Computed values

crystal, case, functional, remark, "surface reaction energy ΔE, each adsorbate in its own cell [eV]"
cleavage of adsorbed SiH₃CH₃ to adsorbed CH₃ plus adsorbed SiH₃ on Si-terminated MnP-type RhSi(011) (b < a < c) precovered to 12.6 Si per nm², lateral cell area: 1.58 nm², r2SCAN+rVV10//rev-vdW-DF2, not checked against measurements; the search may have missed a lower arrangement of the layer, -0.98